formula  system  method  remark  initial-state contribution to the Ga 1s binding energy shift from the average over Ga atoms in the defect-free film [eV]  initial-state Ga 1s core-level shift (CLS) from the same atom's binding energy in the pristine structure [eV]
amorphous indium gallium zinc oxide with an atomic ratio of In:Ga:Zn = 1:4:1  Ga atom (bonded to 4 O; 3.30 Å from the defect) at interstitial H (charge +1; as a hydroxyl; nearest metals Ga at 2.4 Å, Ga at 2.4 Å, Ga at 2.8 Å, Zn at 2.9 Å and Ga at 3.0 Å)  r2SCAN  not checked against measurements; a learned potential made the glass; without the cell's charged background, about 0.2 eV higher per unit of positive charge; with the core hole its sign may differ  0.08  -0.02